Task: estimate the transition-state theory on optB88-vdW//r2SCAN+rVV10 result for the reaction [C6H6N]* + TiBr4 → Br* + [C6H6N]TiBr3 at a full inhibitor layer of aniline (bound by aniline → C6H6N* + ½ H2; 4.5 per nm²) on bare TiN(100) surface (10 Pa gas pressure, 1.78 nm² cell) (remark: not checked against measurements; other bonds change too; with estimated vibrations).
Answer: log10(r$_{net}$ / s⁻¹) per site at 250 °C, competing reactions neglected -17.4, log10(r$_{net}$ / s⁻¹) per site at 400 °C, competing reactions neglected -13.8 and log10(r$_{net}$ / s⁻¹) per site at 550 °C, competing reactions neglected -11.4

Task: estimate the optB88-vdW//r2SCAN+rVV10 result for the reaction Mo(cht)(CO)2* + H2 → MoH(cht)(CO)2* + H* (with that H on an atom that held the fragment, with further changes of bonds) on amorphous HfO$_{2}$ with an OH density of 6.7 nm⁻², functionalized through Mo(cht)(CO)$_{3}$ → Mo(cht)(CO)$_{2}$* + CO, cht = cycloheptatriene (cell footprint 1.19 nm²) (remark: not checked against measurements; one patch of a glass that a learned potential made; other bonds change too; the precursor's own reaction is doubtful; the reference surface relaxed to a lower form; the surface rearranged as it relaxed).
Answer: ΔE$_{r}$ for forming the adsorbed products from the non-interacting reactants 0.41 eV